Task: estimate the one-shot HSE06 on r2SCAN+rVV10 orbitals and geometries result for anatase TiO$_{2}$ (110) (bulk I41/amd, free-standing slab, 8 cation layers) (adsorbate-free) (remark: not checked against measurements; one-shot gaps come out too wide in this compound; the k-mesh can miss a band edge).
Answer: mean electron affinity χ of the two faces, referenced to the bulk conduction band minimum 3.83 eV

Task: estimate the r2SCAN+rVV10//rev-vdW-DF2 result for Pt(MeCp) adsorbed on Pt(111) (remark: the same calculation in rev-vdW-DF2 missed its lab check).
Answer: formation energy referenced to solid Pt and gas-phase CH$_{4}$ and H$_{2}$ 5.93 eV

Task: estimate the DFT-r2SCAN result for Co substituting for Cu at the Σ5 (310)[001] symmetric tilt grain boundary in θ-CuAl2 (one solute atom per 0.91 nm²) (remark: not checked against measurements).
Answer: energy of the solute at its most stable segregation site minus that on a substitutional site in bulk CuAl$_{2}$ -0.09 eV

Q: What does RPBE//rev-vdW-DF2 give for *CH$_{3}$CCHCCH + *O → *CH$_{2}$CCHCCH + *OH on Mo(321) (remark: not checked against measurements)?
A: The energy of reaction with all species adsorbed separately is 0.54 eV.